First-principles data

Q: What does r2SCAN molecular dynamics give for one impact of a neutral 25 eV Ar atom on Si(100)-(2×1), with one H on each dimer atom, after 6.8 exchanges per nm² of H for F (incident along the normal, aimed at a point 0.1 Å from the highest Si atom, on a line that passes 0.59 Å from F 1.5 Å above the top and 0.10 Å from Si at the top, slab at 0 K, depths below the host's highest atom, negative above it) (remark: one trajectory, not a mean)?
A: The depth of the projectile (at 1.2 fs) is -4.69 Å, the depth of the projectile (at 7.1 fs) is -4.04 Å, the depth of the projectile (at 13.1 fs) is -3.39 Å, the depth of the projectile (at 19.7 fs) is -2.75 Å, the depth of the projectile (at 21.3 fs) is -2.63 Å and the depth of the projectile (at 30.3 fs) is -2.14 Å.